Fm-3m K2SiF6(110) on Fm-3m NaCl(110), fit 2 by r2SCAN+rVV10 with HSE06 band edges -> valence band offset E_v(K2SiF6) − E_v(NaCl) -3.56 eV, conduction band offset E_c(K2SiF6) − E_c(NaCl) -0.0449 eV
P-3m1 CaMg2As2(0001) on P-62m CaAgAs(10-10) by r2SCAN+rVV10 with HSE06 band edges -> valence band offset E_v(CaMg2As2) − E_v(CaAgAs) -0.797 eV, conduction band offset E_c(CaMg2As2) − E_c(CaAgAs) 0.943 eV
R-3m LaCuO2(01-12) on Pm-3m SrTiO3(100) by r2SCAN+rVV10 with HSE06 band edges -> valence band offset E_v(LaCuO2) − E_v(SrTiO3) 0.706 eV, conduction band offset E_c(LaCuO2) − E_c(SrTiO3) 1.19 eV
F-43m CdSe(110) on P4/nmm Ba2OTe(001), fit 2 by r2SCAN+rVV10 with HSE06 band edges -> valence band offset E_v(CdSe) − E_v(Ba2OTe) -0.0292 eV, conduction band offset E_c(CdSe) − E_c(Ba2OTe) -1.05 eV
trigonal MgI2(0001)/polar orthorhombic ZrO2(100) by r2SCAN+rVV10 with HSE06 band edges -> valence band offset E_v(MgI2) − E_v(ZrO2) 1.44 eV, conduction band offset E_c(MgI2) − E_c(ZrO2) 0.0733 eV
rhombohedral Ga2O3(01-12)/cubic GaP(110) by r2SCAN+rVV10 with HSE06 band edges -> valence band offset E_v(Ga2O3) − E_v(GaP) -3.44 eV, conduction band offset E_c(Ga2O3) − E_c(GaP) -1.01 eV
cubic AlP(110)/trigonal SiO2(10-10) by r2SCAN+rVV10 with HSE06 band edges -> valence band offset E_v(AlP) − E_v(SiO2) 3.17 eV, conduction band offset E_c(AlP) − E_c(SiO2) -2.43 eV
F-43m CdS(110) on Fm-3m Rb2O(110), fit 3 by r2SCAN+rVV10 with HSE06 band edges -> valence band offset E_v(CdS) − E_v(Rb2O) -1.41 eV, conduction band offset E_c(CdS) − E_c(Rb2O) -2.05 eV
rhombohedral KErS2(0001)/hexagonal ZnS(0001)A [4H polytype] by r2SCAN+rVV10 with HSE06 band edges (remark: 4f levels left out) -> valence band offset E_v(KErS2) − E_v(ZnS) 2.94 eV, conduction band offset E_c(KErS2) − E_c(ZnS) 2.70 eV
cubic ThO2(111)/cubic GaP(111)B, lattice match 2 by r2SCAN+rVV10 with HSE06 band edges -> valence band offset E_v(ThO2) − E_v(GaP) -2.68 eV, conduction band offset E_c(ThO2) − E_c(GaP) 1.14 eV
Fm-3m NaCl(100) on P-43m Cu3VS4(100) by r2SCAN+rVV10 with HSE06 band edges -> valence band offset E_v(NaCl) − E_v(Cu3VS4) -2.60 eV, conduction band offset E_c(NaCl) − E_c(Cu3VS4) 2.08 eV
trigonal HfS2(0001)/m-LaVO4(010) by r2SCAN+rVV10 with HSE06 band edges -> valence band offset E_v(HfS2) − E_v(LaVO4) 1.31 eV, conduction band offset E_c(HfS2) − E_c(LaVO4) -1.97 eV